[WC+SOC] potassium molybdenum fluoride (K2MoF6) (No. 164): net magnetic moment μ = 0.22 μB/atom
[r2SCAN] intermetallic CoAg6Al (No. 123), +2.25% biaxial strain in the (001) plane: net magnetic moment μ = 0.00 μB/atom
[HSE06] intermetallic Co2AgAl (No. 123) (remark: doubtful: it relaxed to a cell whose proportions differ from the given one's by over 8%): net magnetic moment μ = 0.86 μB/atom
[HSE06] FePtAl (P63/mmc): net magnetic moment μ = 1.08 μB/atom
[PBEsol] NpSbS (No. 129): net magnetic moment μ = 1.27 μB/atom
[r2SCAN] intermetallic Pd3Pt2Ni3 (No. 160): net magnetic moment μ = 0.54 μB/atom
[HSE06] intermetallic IrNi3Co6Al2 (No. 156), on the lattice of IrNi3Ag6Al2: net magnetic moment μ = 1.24 μB/atom
[HSE06] intermetallic TaCo (No. 123), on the lattice of TaPd: net magnetic moment μ = 0.79 μB/atom
[TM] SrMnWO6 (P312): net magnetic moment μ = 0.33 μB/atom
[PBEsol] non-modulated tetragonal FeNi2Ga: net magnetic moment μ = 0.81 μB/atom [observed: FeNi2Ga (orthorhombic martensite): saturation moment per atom = 0.792 μB (5 K)]
[r2SCAN] rutile VO2, +2.25% shear strain between [110] and [001]: net magnetic moment μ = 0.33 μB/atom
[PBEsol] intermetallic Ru2PtMn (No. 47): net magnetic moment μ = 0.00 μB/atom